molybdenum monocarbide (MoC) (P-6m2, no. 187), vacancy-mediated Ag diffusion, substitutional on the Mo site, paired with V_Mo / PBEsol on r2SCAN geometries (remark: the same calculation in r2SCAN missed its lab check) / activation energy for diffusion with a frozen-in vacancy concentration: 2.53 eV
OsAl (Pm-3m), Hf migration by the vacancy mechanism, starting from Hf on Os's site and a vacancy of Os, whose lowest pair has Hf moved to Al's site / r2SCAN (remark: this method missed its lab check; an upper bound) / activation energy for diffusion with a frozen-in vacancy concentration: 2.79 eV